DFT results

According to DFT (r2SCAN), chalcopyrite LiAlTe2 has a volume of 30.2 Å³ per atom.